Task: estimate the transition-state theory on HSE06-D3(BJ)//r2SCAN+rVV10 result for the reaction O-H* + HfCl4 → O-HfCl3* + HCl at a full inhibitor layer of butanal (bound by butanal + H* → C4H9O*; 3.0 per nm²) on hydroxylated monoclinic ZrO2 (-111) surface with a bridging OH density of 4.5 nm⁻² (1.33 nm² slab cell, gas phase at 10 Pa) (remark: not checked against measurements; a lower path may exist; from a constrained structure, not a true saddle; other bonds change too; the top may be a constrained point on the way into the layer; with estimated vibrations).
Answer: log10(r_net / s⁻¹) per site at 150 °C, competing reactions neglected -4.4, log10(r_net / s⁻¹) per site at 250 °C, competing reactions neglected -1.0 and log10(r_net / s⁻¹) per site at 350 °C, competing reactions neglected 1.0

Task: estimate the r2SCAN molecular dynamics result for one impact of a neutral 25 eV H atom on single-layer MoS2 nanosheet (incident along the normal, aimed at a point 0.1 Å from the highest Mo atom, on a line that passes 1.77 Å from S at the top and 1.80 Å from S at the top, slab at 0 K, depths below the host's highest atom, negative above it) (remark: one trajectory, not a mean).
Answer: rise in potential energy 0.1 fs into the simulation -0.06 eV, rise in potential energy 1 fs into the simulation -0.05 eV, rise in potential energy 2 fs into the simulation 0.13 eV, rise in potential energy 2.9 fs into the simulation 0.45 eV, rise in potential energy 3.8 fs into the simulation 0.79 eV and rise in potential energy 5 fs into the simulation 23.59 eV

Q: What does ωB97M-V/SMD//B3LYP-D4 with 12 explicit outer waters give for [Cu(S2O3)(H2O)3]- (solvent: water) (roughly seesaw, singlet, ligand bound by 1 S; ligand, in any protonation state: thiosulfate)?
A: The net IAO charge on the outer-sphere waters is -0.12 e.

Task: estimate the DFT-LDA result for polar orthorhombic (Pca21) HfO2 with Ce on 12.5% of the cation sites, with the dopants filling adjacent cation planes in turn, normal to the polar phase's a axis (stress-free, Hf28Ce4O64 cell) (remark: not checked against measurements).
Answer: K_VRH 223 GPa and shear modulus (Voigt–Reuss–Hill average) 109 GPa